Calculations on the band of the O-H stretch of hydrogen-bonded OH bonded to Hf and Si (one mode per cell) at the reacting site before the step O-HfCl3* + N2H4 → O-HfCl2(NHNH2)* + HCl (earlier: HfCl4 binds at O-H and loses Cl as HCl) on hydroxylated α-cristobalite SiO2(101) (single silanols, 4.9 OH/nm²) (lateral cell size 1.6 nm²) with GGA-PBEsol (remark: not checked against measurements; rough, from few k-points) yield an integrated IR absorption intensity per cell, summed over both in-plane polarisations of 870 km/mol.

With rev-vdW-DF2, we obtain for the band of the symmetric C-H stretch of CH2 bonded to C and N (the higher in wavenumber of 2 such; one mode per cell) at the reacting site after the step Hf(NEtMe)4 → Hf(NEtMe)3* + NEtMe* on bare Si(100), with buckled dimers (p(2×2)) (1.2 nm² cell) (remark: not checked against measurements; the product may have lower forms) an IR band intensity per simulation cell (electric field along the surface normal) of 0.7 km/mol.

Calculations on the band of the bend of NH bonded to two Si (2 modes per cell) at the reacting site before the step N-H* + SiH2I2 → N-SiH2I* + HI on β-Si3N4(0001) (NH2: 6.0 nm⁻², NH: 6.0 nm⁻²) (lateral cell size 1.5 nm²) with GGA-PBEsol (remark: not checked against measurements; rough, from few k-points) yield an integrated IR absorption intensity per cell, summed over both in-plane polarisations of 400 km/mol.